Computed values

| Compound | Space group | Case | Functional | Result |
|---|---|---|---|---|
| V5Ni | P2/m | +1% biaxial strain in the (001) plane | BEEF-vdW | V/N 13 Å³/atom |
| Sc2PO | R-3m | - | r2SCAN | theoretical band-gap energy 0.0 eV |